Calculated properties

α-quartz O₂Si in P3₂21 by PET-MAD-S 1.6 (machine-learned potential) -> relative total energy (C2221 phase taken as zero) -7.43 meV/atom